formula; space group; case; method; remark; result
α-quartz silica; P3_221, #154; C_Si–Mg_Si complex, lowest-energy configuration for each charge state; HSE06; not checked against measurements; charge-state transition level (-/2-) referenced to the VBM 3.43 eV
a-In-Ga-O (cation ratio In:Ga = 1:2); -; "O atom (bonded to 3 Ga; 2.63 Å from the defect) at an O vacancy holding one H (charge -1; as H on metal; the missing O was bonded to 2 In and 2 Ga; nearest metals In at 1.8 Å, Ga at 2.0 Å, In at 2.1 Å, Ga at 2.5 Å and Ga at 3.7 Å)"; r2SCAN; "not checked against measurements; a learned potential made the glass; metals trap two of the electrons, and in HSE06 such forms are almost never as stable as charge +1; without the cell's charged background, about 0.2 eV higher per unit of positive charge; with the core hole its sign may differ"; "initial-state O 1s core-level shift (CLS) from the mean O binding energy in the defect-free film -0.12 eV; initial-state ΔBE(O 1s) vs. the same atom without the defect -0.13 eV"
monoclinic gallium(III) oxide; -; Pb_Ga, Ga site surrounded by 6 O atoms averaging 2.00 Å away, m_tot(q = +1) = 0 μB, m_tot(q = 0) = 1 μB; HISS; "one charge is never the lowest (negative U); such values missed their lab check"; vertical absorption energy for exciting an electron from the defect at charge 0 to the conduction band 2.64 eV
H3PO4 attack on a TaO(OH)2-OTaO(OH)2 cluster representing Ta2O5 with Ta–O bond rupture in aqueous medium; -; explicit solvation by 2 further H2O, 1 mol dm⁻³ etchant, mechanism in which the metal first coordinates the new ligand; ωB97M-V/SMD//B3LYP-D4; "this method missed its lab check; a lower path may exist; the metal has fewer neighbors than in many solids, so may react far more easily than its film; the metal may hold too few waters; ωB97M-V's barriers on metals are below measured ones; forms with a further bridge, which can be much lower, were left out"; "ΔE‡_elec(gas) contribution to ΔG‡ (25 °C) 153.2 kJ/mol; implicit solvation contribution to the free energy barrier at 25 °C -85.1 kJ/mol; ZPE correction to the activation free energy at 25 °C 2.9 kJ/mol; thermal enthalpy contribution to the Gibbs free energy of activation at 25 °C -0.6 kJ/mol; contribution of the entropy of activation to ΔG‡ at 25 °C (−TΔS‡) -1.1 kJ/mol"
hydroxylated rutile SnO2(110) slab (OH_t = 4.7 nm⁻², OH_b = 4.7 nm⁻²) after OH→Br exchange of 2.3 nm⁻²; -; reaction OH(surface) + 1/2 Br2(g) → Br(surface) + 1/2 O2(g) + 1/2 H2(g), 1.29 nm² supercell; rev-vdW-DF2//r2SCAN+rVV10; "not checked against measurements; sensitive to the slab's thickness"; mean energy change of the reaction on going from zero to this coverage 1.57 eV
CH3 on clean monoclinic HfO2(-111); -; adsorbed without dissociation, 0.76/nm²; ωB97M-V//r2SCAN+rVV10; not checked against measurements; Ead (negative values indicate attraction to the surface) -0.51 eV
clean Si0.5Ge0.5(100)-p(2×2) with buckled dimers; -; "surface Ge atom (bonded to 3 Si, and to Pt of the adsorbate; 0.6 Å below the adsorbate-free surface's top heavy atom) beside reacted Pt(MeCp)Me3 (split into C8H13Pt (on Ge and Si) and CH3 (on Si)), θ = 0.82 nm⁻²"; PBEsol ΔSCF on r2SCAN+rVV10 geometries; "its lab check passed, but had no case like this; one random arrangement of the alloy; a 3p hole stands in for the 3d one; other products may be lower"; "Ge 3d5/2 binding energy (referenced to the vacuum level of the adsorbate-free surface, calibrated to one measured line) 34.37 eV; ΔBE(Ge 3d5/2) vs. the substrate peak 0.44 eV"
4H-SiC; P63mc; B on C's site next to S on C's site, in its lowest form at each charge; HSE06; not checked against measurements; "defect relaxation volume for q = 0 14.9 Å³; slope of the defect formation energy versus biaxial strain in the (001) plane (tensile positive) for charge state 0 -408 meV/%; rate of change of the formation energy with uniaxial-stress tensile strain along [100], q = 0, lowest value over orientations -166 meV/%; dE_f/dε for uniaxial stress ∥ [100] (ε > 0 in tension, q = 0, max. over orientations) -151 meV/%"
an isolated pair of neutral Hf and Hg atoms; -; lowest electronic state found; scalar-relativistic r2SCAN; -; HOMO level at 2.8 Å separation -4.01 eV
the reaction Al(CH3CH(CH2)CH3)3* → Al(CH3CH(CH2)CH3)2* + CH3CH(CH2)CH3* on Al-terminated θ-CuAl2(001) precovered with 1.6 hfac per nm²; -; 1.83 nm² cell, hfac: hexafluoroacetylacetonate; rev-vdW-DF2; "this method missed its lab check on clean surfaces' barriers; the barrier may be far too high, as the top wasn't joined to the reactant; no saddle, as the path falls straight to the products"; highest energy on the proposed pathway, relative to the vapor-phase reactant -0.52 eV
diamond (Fd-3m) with As on 1.56% of the C sites (2.8×10²¹ cm⁻³); -; periodic array of neutral dopants, at the undoped r2SCAN lattice, no spin-orbit coupling; HSE06 on r2SCAN geometries; this method missed its lab check; "optical mass for the same number of electrons added to the frozen bands of the undoped host 0.425 m_0; unscreened plasma energy Ep for an equal density of conduction electrons in the frozen band structure of the undoped crystal 3.00 eV"
MgO; Fm-3m; N on O's site next to N on O's site, charge +2, spin 1, about D2h symmetry, nucleus: O with 6 Mg at 2.06 to 2.17 Å, 3.41 Å from the atom with the most spin, mean of 8 alike; HSE06; -; "smallest-magnitude principal value of the ¹⁷O hyperfine tensor 0.05 MHz; intermediate-magnitude principal value of the ¹⁷O hyperfine tensor 0.06 MHz; oxygen-17 hyperfine interaction tensor eigenvalue farthest from zero -1.19 MHz; A_iso^core(¹⁷O) 0.20 MHz"
diffusion of the interstitial N along the coincidence interface of RuAl(110) with O-terminated α-quartz SiO2(0001); -; 10:6 supercell match, relative rotation 0°, with the strain (1.1% and -1%) applied to SiO2; RPBE; "the same calculation in r2SCAN missed its lab check; an idealized interface; not relaxed in its magnetic state; the interface was relaxed in a higher electronic state"; "migration activation energy Ea,m parallel to [001] 1.93 eV; migration activation energy Ea,m parallel to [1-10] 1.93 eV; lowest-direction migration energy relative to bulk 0.29 eV; migration barrier in the easiest direction minus the bulk's, plus the segregation energy -1.20 eV"
hydroxylated wurtzite ZnO(0001) (5.6 bridging OH/nm²); -; "N atom (in H8NSi3; bonded to 3 Si, and to Zn of the surface) of reacted trisilylamine (split into H8NSi3 (on O and Zn) and H (on Zn)), θ = 0.92 nm⁻²"; r2SCAN ΔSCF on r2SCAN+rVV10 geometries; "its lab check passed, but had no case like this; the slab has an unscreened polarization field; the slab's own field lowers the top's lines by roughly 0.2 eV against the substrate's; other products may be lower"; N 1s binding energy (referenced to the vacuum level of the adsorbate-free surface, calibrated to one measured line) 401.19 eV
an As dangling bond (backed by two Ga and one In) near the interface of Al2O3 on In0.5Ga0.5As(110); -; 1.0 Å into the In0.5Ga0.5As from interface 1, the upper (110) face of In0.5Ga0.5As against Al2O3, total charge 0, reaction: As• + H2O → As-OH + H; RPBE; "one path at one site in one model; the released atom ends up bonded, not free; an end point may not be fully relaxed; the path dips below its start; not checked against measurements"; reaction energy 0.94 eV
amorphous In-Ga-Zn oxide (In:Ga:Zn = 2:1:2); -; "O atom (bonded to 2 In, 1 Ga and 1 Zn; 3.81 Å from the defect) at interstitial H (charge +1; as a hydroxyl; nearest metals Ga at 2.4 Å, Zn at 2.4 Å, Ga at 2.9 Å, Zn at 3.0 Å and In at 3.3 Å)"; HSE06 on r2SCAN geometries; "such values missed their lab check; a learned potential made the glass"; ¹⁷O QCC (C_Q) 2.88 MHz
V-doped Σ3 (111)[1-10] symmetric tilt grain boundary of fcc Cu; -; lowest-energy site, one solute atom per 0.66 nm²; r2SCAN; -; "minimum V-Cu distance from the solute 2.56 Å; Bader partial charge of the V impurity atom 1.02 e; on-site moment of the V solute by Hirshfeld population analysis 2.01 Bohr magnetons; Voronoi polyhedral volume of the V solute atom 11.9 Å³"
V2N (divanadium nitride); P-31m, #162; Sb impurity, rich limits from the elemental reference phases or the onset of spontaneous vacancy formation, neglecting secondary compound phases; optB86b-vdW on r2SCAN geometries; "the same calculation in r2SCAN missed its lab check; this route is in doubt"; "activation energy for V-vacancy-mediated diffusion at equilibrium under V-rich conditions, referenced to the most stable site 4.86 eV; activation energy for V-vacancy-mediated diffusion at equilibrium under N-rich conditions, referenced to the most stable site 3.22 eV"
gas-phase protolysis Sc(Me-amd)Cp2 + N2H4 → Sc(Me-amd)(NH2NH)Cp + CpH; -; Me-amd: N,N'-dimethylacetamidinate; ωB97X-D3(BJ); -; "length of the first reactant's scandium–carbon bond undergoing reaction 2.47 Å; Sc–C Mayer bond order in the first reactant (reacting bond) 1.74; first reactant's Hirshfeld charge on scandium 0.42 e; R_H–N (reacting bond in reactant 2) 1.02 Å; Mayer bond order in reactant 2 of the H–N bond involved in the reaction 0.99"
transformation of surface-bound Mo(NH)I2 into surface-bound Mo(HI)NI on the Mo/N-terminated (001) facet of β-phase Mo2N; -; -; harmonic transition-state theory on r2SCAN+rVV10//rev-vdW-DF2; "the same calculation in rev-vdW-DF2 missed its lab check on barriers; the path's real top is probably higher; only an estimate, as no saddle converged"; 300 °C reverse rate constant, log10(k/s⁻¹) 12.8
polar orthorhombic (Pca2_1) ZrO2, Ca on 3.12% of cation sites, compensating O vacancies on 1.56% of O sites, uncompensated O vacancies on 3.12% of O sites; -; stress-free, single Zr31CaO61 special quasirandom structure, collective polarization reversal through the Pbcm intermediate with oxygen crossing the cation planes; r2SCAN+rVV10; -; "cell volume per cation at the saddle point 32.87 Å³; theoretical band-gap energy (at the transition state) 1.13 eV"
ZrSiO4; I41/amd; N on O's site next to P on Si's site, charge +1, spin 1/2, about Cs symmetry, nucleus: O with 1 P at 1.54 Å and 2 Zr at 2.24 to 2.37 Å, 2.65 Å from the atom with the most spin, mean of 2 alike; HSE06; -; "Fermi contact hyperfine coupling a_iso of ¹⁷O -3.08 MHz; axial component of the ¹⁷O hyperfine tensor, (A∥ − A_iso)/2 -5.42 MHz; ¹⁷O CQ -5.33 MHz; EFG asymmetry parameter η 0.41; N↑ − N↓ in the atom's Voronoi cell 0.027 electrons; PAW-sphere s spin population of the atom 0.001 electrons"
h-boron nitride; P6_3/mmc, #194; C_N–C_N complex, at the measured lattice, charge -1, spin 1/2, about C2v symmetry, nucleus: B with 1 N at 1.47 Å and 2 C at 1.48 Å, 1.48 Å from the atom with the most spin; HSE06; in a test radical the isotropic part was over 25% off the all-electron value; "smallest-magnitude ¹¹B A-tensor principal component -17.0 MHz; principal ¹¹B hyperfine coupling constant with the second-largest absolute value -20.4 MHz; boron-11 HFC principal value (largest in magnitude) -29.6 MHz; part of the ¹¹B hyperfine constant a_iso due to core-electron spin polarization 5.76 MHz"
gaseous RuBr3; -; name: ruthenium tribromide; G0W0@ωB97X-D3(BJ)//ωB97X-D3(BJ); not checked against measurements; "electron binding energy of occupied level 1, numbered downward from the highest with degenerate levels taken together 9.5 eV; electron binding energy of occupied level 2, numbered downward from the highest with degenerate levels taken together 9.7 eV; electron binding energy of occupied level 3, numbered downward from the highest with degenerate levels taken together 10.1 eV; electron binding energy of occupied level 4, numbered downward from the highest with degenerate levels taken together 10.4 eV; electron binding energy of occupied level 5, numbered downward from the highest with degenerate levels taken together 10.4 eV; electron binding energy of occupied level 6, numbered downward from the highest with degenerate levels taken together 10.5 eV"